{"formula": "YScSi₂O₇", "sg": "No. 5", "xc": "HSE06 hybrid DFT", "calculated lowest direct bandgap [eV]": 6.78, "calculated fundamental gap including spin–orbit effects [eV]": 6.68}
{"formula": "tetragonal strontium molybdate", "xc": "HSE06 hybrid DFT", "calculated lowest direct bandgap [eV]": 5.25}
{"formula": "ordered Sn₀.₂₅Ge₀.₇₅Te", "sg": "No. 160", "xc": "HSE06 hybrid DFT", "calculated lowest direct bandgap [eV]": 0.22}
{"formula": "chalcopyrite magnesium germanium phosphide", "xc": "HSE06 hybrid DFT", "calculated lowest direct bandgap [eV]": 2.11, "calculated fundamental gap including spin–orbit effects [eV]": 2.10, "measured": "MgGeP2 (sphalerite, F-43m): band gap = 2.0 eV"}
{"formula": "Zn5TeS4", "sg": "I-4m2", "xc": "HSE06 hybrid DFT", "calculated lowest direct bandgap [eV]": 2.20}
{"formula": "K2WO4", "sg": "C2/m", "xc": "HSE06 hybrid DFT", "calculated lowest direct bandgap [eV]": 6.40}
{"formula": "Br₃Cl", "sg": "No. 38", "xc": "HSE06 hybrid DFT", "calculated lowest direct bandgap [eV]": 2.73}
{"formula": "Bi₄Mn₃ScO₁₂ (bismuth manganese scandium oxide)", "sg": "No. 5", "xc": "HSE06 hybrid DFT", "calculated lowest direct bandgap [eV]": 2.71, "ρ [g/cm^3]": 8.02}
{"formula": "LiAg₃O₂ (lithium silver oxide)", "sg": "No. 72", "xc": "HSE06 hybrid DFT", "calculated lowest direct bandgap [eV]": 1.84}
{"formula": "Sr₂Ca₂P₂O", "sg": "No. 139", "xc": "HSE06 hybrid DFT", "calculated lowest direct bandgap [eV]": 1.86}
{"formula": "Ga₂GeTe", "sg": "No. 122", "xc": "HSE06 hybrid DFT", "calculated lowest direct bandgap [eV]": 1.13}
{"formula": "yttrium aluminium monoclinic (YAM)", "xc": "HSE06 hybrid DFT", "calculated lowest direct bandgap [eV]": 6.08, "calculated fundamental gap including spin–orbit effects [eV]": 6.03}
{"formula": "beta-lithium sulfate", "xc": "HSE06 hybrid DFT", "calculated lowest direct bandgap [eV]": 8.16}
{"formula": "GaCrF₆ (gallium chromium fluoride)", "sg": "No. 148", "xc": "r2SCAN+U", "calculated lowest direct bandgap [eV]": 3.60}
{"formula": "AgGa3As2Se2", "sg": "Fmm2", "xc": "HSE06 hybrid DFT", "calculated lowest direct bandgap [eV]": 0.73}
{"formula": "MnSc2Se2S2", "sg": "Cm", "xc": "HSE06 hybrid DFT", "calculated lowest direct bandgap [eV]": 1.77}